Calculated properties

- Cd5Zn2O7 (cadmium zinc oxide) [C2/m]: DFT (PBEsol) mean bond length between the Cd site and its 6 nearest neighbours 2.329 Å
- Cd2Sn2S3Se [Pm]: DFT (PBEsol) mean bond length between the Cd site and its 6 nearest neighbours 2.752 Å
- CuCdS2 [C2/m]: DFT (PBEsol) mean bond length between the Cd site and its 6 nearest neighbours 2.714 Å
- Cd2STe [Cm]: DFT (PBEsol) mean bond length between the Cd site and its 6 nearest neighbours 2.907 Å
- Cd6SeTe5 [P2/m]: r2SCAN meta-GGA mean bond length between the Cd site and its 6 nearest neighbours 3.029 Å
- CdSnCl4 (cadmium tin chloride) [C2/m]: rev-vdW-DF2 mean bond length between the Cd site and its 6 nearest neighbours 2.673 Å